DFT results

When Li2SrSiS4 (space group I-42m) is calculated with r2SCAN, the V/N is 20.5 Å³ per atom. When CoP3 (space group Im-3, cubic) is calculated with r2SCAN, the formation energy from the elements is -0.51 eV atom⁻¹. In experiments on CoP3 (Im-3), the formation enthalpy is -204.6 kJ/mol (298 K).